| formula | space group | system | method | remark | defect formation energy [eV] |
|---|---|---|---|---|---|
| WPt5 | R32 | neutral Pt vacancy (next to 9 Pt and 3 W), 24-atom cell, W-rich | HSE06 hybrid DFT | doubtful: it includes the strain energy of another functional's geometry | 1.39 |
| Nb5In | P4/mmm, #123 | neutral In vacancy, 24-atom cell, In-rich | r2SCAN+D3(BJ)-ATM | - | 2.84 |
| Ba2Pt5Ga4 | Fmmm, #69 | neutral Ba vacancy, 33-atom cell, from the pure elements | PET-OMAD-S (machine-learned potential) | - | 2.63 |
| Ba2ZnS3 | Pnma, #62 | neutral S vacancy (site 2 of 3), 48-atom cell, from the pure elements | PET-OMat-S (machine-learned potential) | - | 3.28 |
| Sn4PtS10 | P-3m1, #164 | neutral S vacancy (site 2 of 5), 45-atom cell, from the pure elements | rVV10 | - | 1.38 |
| PtPd12Bi3 | P4/mmm, #123 | neutral Pt-on-Bi antisite defect (site 2 of 2), 32-atom cell, from the pure elements | optB88-vdW | doubtful: it includes the strain energy of another functional's geometry | 0.00 |
| Ir3Rh | P4/mmm, #123 | neutral Ir vacancy (next to 8 Ir and 4 Rh), 32-atom cell, Ir-rich | SevenNet-0 (machine-learned potential) | - | 1.43 |
| Hf2NbC3 | P-3m1 | neutral Nb-on-Hf antisite, 24-atom cell, from the pure elements | r2SCAN meta-GGA | - | 0.94 |
| Li3TaSSe3 | R3m | neutral F interstitial, 32-atom cell, from the pure elements | WC | doubtful: it includes the strain energy of another functional's geometry | -1.95 |
| Ti2Ru3Ni2Al3 | P4mm, #99 | neutral Ni vacancy (next to 8 Al, 4 Ni and 2 Ru), 40-atom cell, from the pure elements | r2SCAN meta-GGA | - | 1.74 |
| SrLaY2Co | P4/mmm, #123 | neutral Y-on-Sr antisite defect, 30-atom cell, from the pure elements | r2SCAN+rVV10+SOC | doubtful: it includes the strain energy of another functional's geometry | 0.09 |
| CuIn | P63/mmc | neutral B interstitial, 24-atom cell, Cu-rich | r2SCAN meta-GGA | doubtful | 1.77 |
| PbSn4Se5 | C2/m | neutral Se vacancy (next to 1 Pb and 5 Sn), 30-atom cell, from the pure elements | TM | doubtful: it includes the strain energy of another functional's geometry | 2.22 |
| GaBAsSb | Pmm2, #25 | neutral As vacancy, 32-atom cell, from the pure elements | r2SCAN meta-GGA | doubtful: a label or description may not fit the structure that was computed | 0.87 |
| BaPbTi2O6 | Amm2 | neutral Pb-on-Ti antisite, 30-atom cell, from the pure elements | MACE-MPA-0 (machine-learned potential) | doubtful: it relaxed to a cell whose proportions differ from the given one's by over 8% | 7.44 |
| MoCoGe4 | Pmc21 | neutral Mo vacancy, 24-atom cell, from the pure elements | r2SCAN meta-GGA | - | 1.65 |
| Mo4C3Si | Pmm2, #25 | neutral Si-on-C antisite defect (site 3 of 3), 32-atom cell, from the pure elements | PET-OMAD-S (machine-learned potential) | - | 0.50 |
| YHfSb | P4/nmm, #129 | neutral Hf vacancy, 24-atom cell, from the pure elements | r2SCAN meta-GGA | - | 1.32 |
| In2AlN2As | P3m1, #156 | neutral H in an interstitial position, 24-atom cell, from the pure elements | r2SCAN meta-GGA | - | 0.69 |
| Ge9C | Cm, #8 | neutral H in an interstitial position, 30-atom cell, Ge-rich | PET-OMat-S (machine-learned potential) | - | -1.00 |
| Zr4RhGa | I422, #97 | neutral Rh vacancy, 24-atom cell, from the pure elements | r2SCAN meta-GGA | - | 2.62 |
| Cd2GeSe4 | I-4 | neutral Cd interstitial, 35-atom cell, from the pure elements | r2SCAN meta-GGA | - | 1.50 |
| KNiRhCl6 | P312, #149 | neutral Cl self-interstitial, 27-atom cell, from the pure elements | TM | doubtful: it includes the strain energy of another functional's geometry | 0.73 |
| SnGe8Si3 | Pm, #6 | neutral Si-on-Ge antisite defect (site 8 of 8), 24-atom cell, from the pure elements | AM05 | doubtful: it includes the strain energy of another functional's geometry | 0.01 |
| Rb2OsF2Cl4 | C2/m, #12 | neutral Cl vacancy, 36-atom cell, from the pure elements | SevenNet-0 (machine-learned potential) | - | 1.75 |
| Rh3Ni | I4/mmm, #139 | neutral Rh-on-Ni antisite defect, 32-atom cell, Rh-rich | r2SCAN meta-GGA | - | 0.19 |
| Rh7Al | Fm-3m, #225 | neutral Al vacancy, 32-atom cell, Al-rich | r2SCAN meta-GGA | - | 3.79 |
| YPt2Ge | P63/mmc, #194 | neutral Pt vacancy, 32-atom cell, from the pure elements | PET-OMAD-S (machine-learned potential) | - | 1.49 |
| Ti3CS | Cmcm | neutral O interstitial, 30-atom cell, from the pure elements | HSE06 hybrid DFT | doubtful: it includes the strain energy of another functional's geometry | -3.05 |
| SrLaPSe | R3m | neutral Sr interstitial, 28-atom cell, from the pure elements | GGA-PBEsol | doubtful | 2.53 |
| LiTiNO | Pmmn, #59 | neutral Ti-on-Li antisite defect, 32-atom cell, from the pure elements | MACE-MPA-0 (machine-learned potential) | - | -1.43 |
| Zr3Ti3CoSe2 | P31m, #157 | neutral Se vacancy, 27-atom cell, from the pure elements | HSE06 hybrid DFT | doubtful: it includes the strain energy of another functional's geometry | 4.99 |